formula & case & functional & remark & result \\
\hline
polar orthorhombic (Pca21) ZrO2 with Al on 6.25% of the cation sites and compensating vacancies on 1.56% of the O sites & (001) film at -1% biaxial strain, one quasi-random Zr30Al2O63 cell, uniform polarization reversal through the tetragonal structure & LDA & not checked against measurements & ΔE$_{sw}$ (switching barrier) 45.2 meV per formula unit; energy difference between the reversed and initial states at fixed dopant positions 43.3 meV per formula unit; spontaneous polarization P$_s$ (half the switched charge along c) 48.3 μC/cm² \\
polar orthorhombic (Pca2_1) Hf$_{0.5}$Zr$_{0.5}$O$_2$, Nb on 12.5% of cation sites, compensating cation vacancies on 3.12% of cation sites & stress-free, one quasi-random Zr14Hf13Nb4O64 cell, uniform polarization reversal with oxygen crossing the cation planes, through Pbcm & HSE06 on r²SCAN+rVV10 geometries & not checked against measurements & ΔE$_{sw}$ (switching barrier) 174.8 meV per formula unit \\